Calculated properties

Y on the Hf sublattice at the 180° domain boundary on (110) in polar orthorhombic Hf0.5Zr0.5O2 (Pca2_1, No. 29), with the tetragonal pattern reversed and the polar layers in register, cations ordered in planes that alternate along c, charge -1, defect at (0.5, 0.5, 0) of the non-polar parent's cell, one defect per 74 Å² of wall, wall moving with oxygen crossing the cation plane by r2SCAN+rVV10 (remark: not checked against measurements; depends on the cell's width) => ΔE‡ for motion of the undefected domain wall, same area of wall 0.245 eV
polar o-ZrO2 with 6.25% of the cations replaced by Gd and 1.56% of the O sites left vacant as compensation, (111) film with εxx = εyy = +1% in the film plane, one quasirandom Zr30Gd2O63 supercell, monodomain, index 1 for the long axis, index 3 for the polarization direction relative to fluorite by LDA (remark: not checked against measurements) => 33 component of the piezoelectric stress tensor e -0.64 C/m², 31 component of the piezoelectric stress tensor e 0.36 C/m², 32 component of the piezoelectric stress tensor e -1.45 C/m², 15 component of the piezoelectric stress tensor e 0.11 C/m², 24 component of the piezoelectric stress tensor e 0.97 C/m²
InGaZnO4 [P2/m], V_Ga, ordered cation arrangement, net magnetization 1 μB (q = 0), 0 μB (q = -1) by DD-r2SCAN (remark: one charge is never the lowest (negative U); the same atoms are lower as another defect; such values missed their lab check) => emission FWHM at 0 K for hole capture in charge state -1 0.47 eV
IrAl [Pm-3m], F bound to the Ir vacancy, F coordinated by 6 Al by r²SCAN (remark: the real crystal is probably full of vacancies, unlike this ideal one) => net Bader charge of fluorine -0.99 e, QTAIM atomic basin volume of F 9.9 Å³
gaseous GeMe(OMe)2⁻, singlet, anion of: dimethoxo(methyl)germanium by ωB97X-D3(BJ) => vibrational zero-point energy 3.212 eV
bare m-ZrO2(-111) surface, reaction Zr(HCOO)4* + 4 H* (on O) → Zr vacancy holding 4 H + Zr(HCOO)4(g) at a top Zr atom (originally bonded to 6 O), surface unit cell of 1.33 nm² by rev-vdW-DF2//r2SCAN+rVV10 (remark: not checked against measurements; a state may be metastable) => energy change on desorption of the etch product 5.10 eV
a free-standing (001) film of 6 cation layers cut from α-PbO2-type (Pbcn) SnO2, indexed on a 4.7 × 5.7 × 5.2 Å cell, bare by r2SCAN+rVV10 (remark: the same calculation in HSE06 missed its lab check; the k-mesh can miss a band edge) => IP (bulk VBM, average of both sides) 8.42 eV
amorphous In-Ga-Zn oxide (In:Ga:Zn = 4:1:1), O atom (bonded to 4 In; 2.63 Å from the defect) at an O vacancy (charge +2; the missing O was bonded to 3 In and 1 Zn; nearest metals Zn at 2.1 Å, In at 2.4 Å, In at 2.7 Å, In at 2.8 Å and Ga at 3.2 Å) by LAK on r2SCAN geometries (remark: such values missed their lab check; a learned potential made the glass; includes a lasting rearrangement of the glass) => oxygen-17 quadrupolar coupling C_Q -2.64 MHz
4H-SiC [P63mc], Cd_Si, at the h site of Si, total magnetic moment 3 μ_B for q = +1 and 2 μ_B for q = 0 by HSE06 => E(0/+) - E_VBM 0.47 eV, E_CBM - E(0/+) 2.67 eV
CH3N(C)CH2 adsorbed on Rh(111) by r2SCAN+rVV10//rev-vdW-DF2 (remark: the same calculation in rev-vdW-DF2 missed its lab check; the slab's lower magnetic state isn't used) => formation energy relative to CH4(g), NH3(g) and H2(g) 3.06 eV
amorphous SiO2 with 4.1 OH per nm², band of the umbrella of CH3 bonded to N (mixed with the antisymmetric deformation of CH3 bonded to N; 4 modes per cell) at the reacting site before the step O-H* + O-Hf(C5H5)(NMe2)2* → (O)2Hf(C5H5)(NMe2)* + HNMe2 (earlier: HfCp(NMe2)3 binds at O-H and loses NMe2 as HNMe2), 1.5 nm² cell by rev-vdW-DF2 (remark: such values missed their lab check in r2SCAN+rVV10; one small patch, and a learned potential made the glass) => intensity-weighted mean harmonic frequency 1404 cm-1
gas-phase reaction InMe2(NHMe) → InMe2 + NHMe by a collision-limit estimate on ωB97M(2)//PBE0-D3(BJ) (remark: not checked against measurements) => log10 of the upper limit to the high-pressure-limit rate constant (s⁻¹) at 200 °C -13.6, log10 of the upper limit to the high-pressure-limit rate constant (s⁻¹) at 300 °C -7.9, log10 of the upper limit to the high-pressure-limit rate constant (s⁻¹) at 400 °C -3.9